Simulation summary

According to DFT-r2SCAN, Cu6Pt [R-3m, no. 166] has a net moment of 0.00 μB/atom.